Simulation summary

## TaMo3Se7Te (P3m1), neutral interstitial oxygen, 36-atom supercell
r²SCAN+rVV10 results
remark: doubtful: the cells may differ in a second way, such as a distortion that only some of them made, so their differences needn't come from the stated change
max. displacement of host atoms: 1.581 Å

## Ir5CuAl4 (P4/mmm), (110) surface, slab thickness = 8.4 Å
DFT (r2SCAN) results
⟨dNN⟩: 2.528 Å
extent of the slab's atomic coordinates along the surface normal: 6.580 Å
separation of the closest pair of atoms: 2.467 Å

## YFeB (P4/nmm), neutral boron vacancy, 24-atom supercell
PBEsol+DMFT results
largest long-lived d-shell local moment in the paramagnetic state: 0.841 Bohr magnetons
maximum instantaneous local moment of a d shell: 1.912 Bohr magnetons

## Ga6Al2N7P (P3m1), arsenic-on-nitrogen substitution (site 3 of 7), doped with 14.3% arsenic
DFT (r2SCAN) results
length of lattice vector a: 3.335 Å
cell length c: 22.23 Å
doped-site bond distance d_avg, averaged over the 4 nearest neighbours: 2.332 Å
lattice volume change on a per-atom basis: 10.77 %

## CaYSeS (R3m), (11-20) surface, slab thickness = 4.0 Å
DFT (LDA) results
E_vac − EF: 2.9 eV

## LuScO2 (R-3m), (11-20) surface, slab thickness = 6.9 Å
MS-B86bl results
E_vac − EF: 2.4 eV

## Cu3AgCd2Si2S4Te4 (C2)
DFT (PBEsol) results
heat of formation: -0.3 eV per atom

## NbMnRuIr (F-43m), (110) surface, slab thickness = 6.5 Å
vdW-DF results
magnetic moment: 0.9 μB/atom

## OsAl2 (I4/mmm), (110) surface, slab thickness = 8.9 Å
SevenNet-0 (machine-learned potential) results
surface formation energy: 1.7 J/m2

## Sr5Mg (P-62m), (10-10) surface, 12.1 Å film
DFT (r2SCAN) results
⟨dNN⟩: 3.856 Å
extent of the slab's atomic coordinates along the surface normal: 10.82 Å
separation of the closest pair of atoms: 3.709 Å

## cubic perovskite SrFeO3 (Pm-3m)
r²SCAN+rVV10 results
density of states within about 0.4 eV of the Fermi energy: 0.163 states/eV per atom
spin polarization ratio near the Fermi energy: 11.41 %
highest spin magnetic moment among all atomic sites: 3.294 Bohr magnetons
expt.: ordered moment = 2.7 μB (cubic perovskite, for Fe, 77 K, stoichiometric, helical order)

## TiClI2 (Cmcm), neutral I vacancy, 32-atom cell
rVV10 results
density of states within about 0.4 eV of the Fermi energy: 0.829 states/eV per atom
spin polarization ratio near the Fermi energy: 17.31 %
total spin moment ms of the cell: 1.079 Bohr magnetons
highest spin magnetic moment among all atomic sites: 0.197 Bohr magnetons

## SnSe5 (C2/m)
rVV10 results
heat of formation: -0.1 eV per atom

## MnCO3 (P2/c), germanium-on-carbon substitution, 1 out of 6
DFT (r2SCAN) results
remark: not the ground state
substitutional energy: 1.0 eV

## VNbO4 (I4_1/a), (001) surface, slab thickness = 10.1 Å
BEEF-vdW results
magnetic moment: 0.3 μB/atom

## SrIr2In2 (I4/mmm), (100) surface, slab thickness = 9.0 Å
hybrid DFT (HSE06) results
E_vac − EF: 3.9 eV